Simulation summary

AlN in the NaCl (B1) structure containing 4.17% lithium and 8.33% silicon on the metal sites, stress-free, Al₄₂Si₄Li₂N₄₈ SQS supercell, one configuration by PBEsol (remark: the same calculation in r2SCAN+rVV10 missed its lab check) -> energy relative to the wurtzite phase 232.4 meV per formula unit
planar-constrained hexagonal h-AlN with 37.5% of the cations replaced by Mg and 12.5% by Mo, stress-free, Al₂₄Mg₁₈Mo₆N₄₈ SQS supercell, one configuration by PBEsol (remark: not checked against measurements; an electronic state is unsure; a structure has almost no gap, so the k-mesh may be too coarse; a structure wasn't relaxed in its final electronic state; sensitive to the k-mesh or electronic state) -> energy relative to the wurtzite phase -6.0 meV per formula unit
zinc blende ZnO with S on 8.33% of the anion sites, stress-free, Zn48O44S4 cell by r2SCAN+rVV10 (remark: not checked against measurements) -> energy relative to the wurtzite phase 18.4 meV per formula unit
layered hexagonal (held flat) AlN with Fe on 4.17% of the cation sites, stress-free, one quasi-random Al46Fe2N48 cell by PBEsol (remark: not checked against measurements) -> energy relative to the wurtzite phase 181.3 meV per formula unit
zinc blende ZnO with Ge on 4.17% of the cation sites and compensating vacancies on 4.17% of the cation sites, stress-free, one quasi-random Zn44Ge2O48 cell by r2SCAN+rVV10 (remark: not checked against measurements) -> energy relative to the wurtzite phase 20.6 meV per formula unit
rock salt GaN with Sr on 4.17% of the cation sites and Hf on 4.17% of the cation sites, stress-free, one quasi-random Ga44Sr2Hf2N48 cell by LDA (remark: the same calculation in r2SCAN+rVV10 missed its lab check) -> energy relative to the wurtzite phase 739.5 meV per formula unit
zinc blende AlN with Li on 12.5% of the cation sites and Si on 25% of the cation sites, stress-free, one quasi-random Al30Si12Li6N48 cell by LDA (remark: not checked against measurements) -> energy relative to the wurtzite phase 75.9 meV per formula unit
sphalerite-type AlN with B and Lu occupying 4.17% and 4.17% of the cation sublattice, respectively, stress-free, Al₄₄B₂Lu₂N₄₈ SQS supercell, one configuration by r2SCAN (remark: not checked against measurements) -> energy relative to the wurtzite phase 54.1 meV per formula unit
layered hexagonal BeO doped with 4.17 cat% Mg, held flat, stress-free, Be₄₆Mg₂O₄₈ SQS supercell, one configuration by HSE06 on r2SCAN+rVV10 geometries (remark: not checked against measurements) -> energy relative to the wurtzite phase 259.4 meV per formula unit
ZnO:Sn with compensating cation vacancies, layered hexagonal with the layers fixed flat, cation-site fractions 4.17% Sn and 4.17% vacant, stress-free, Zn₄₄Sn₂O₄₈ SQS supercell, one configuration by HSE06 on r2SCAN+rVV10 geometries (remark: not checked against measurements) -> energy relative to the wurtzite phase 76.6 meV per formula unit
sphalerite-type GaN with Ca and Nb occupying 25% and 12.5% of the cation sublattice, respectively, stress-free, Ga₃₀Ca₁₂Nb₆N₄₈ SQS supercell, one configuration by PBEsol (remark: not checked against measurements) -> energy relative to the wurtzite phase 37.4 meV per formula unit
planar-constrained hexagonal h-AlN with 25% of the cations replaced by Mg and 12.5% by V, stress-free, Al₃₀Mg₁₂V₆N₄₈ SQS supercell, one configuration by LDA (remark: not checked against measurements) -> energy relative to the wurtzite phase 27.1 meV per formula unit
Al₀.₇₅Sc₀.₂₅N in the NaCl (B1) structure containing 8.33% zinc and 8.33% titanium on the metal sites, stress-free, Al₂₈Sc₁₂Ti₄Zn₄N₄₈ SQS supercell, one configuration by LDA (remark: the same calculation in r2SCAN+rVV10 missed its lab check) -> energy relative to the wurtzite phase 13.5 meV per formula unit
Zn₀.₆₇Mg₀.₃₃O:Ce with compensating cation vacancies, layered hexagonal with the layers fixed flat, cation-site fractions 2.08% Ce and 2.08% vacant, stress-free, Zn₃₀Mg₁₆CeO₄₈ SQS supercell, one configuration by PBEsol (remark: not checked against measurements) -> energy relative to the wurtzite phase 53.2 meV per formula unit
layered hexagonal (held flat) GaN with Mg on 12.5% of the cation sites and Sn on 12.5% of the cation sites, stress-free, one quasi-random Ga36Mg6Sn6N48 cell by HSE06 on r2SCAN+rVV10 geometries (remark: not checked against measurements) -> energy relative to the wurtzite phase 372.8 meV per formula unit
layered hexagonal AlN doped with 16.7 cat% Fe, held flat, stress-free, Al₄₀Fe₈N₄₈ SQS supercell, one configuration by r2SCAN (remark: not checked against measurements; an electronic state is unsure) -> energy relative to the wurtzite phase 203.1 meV per formula unit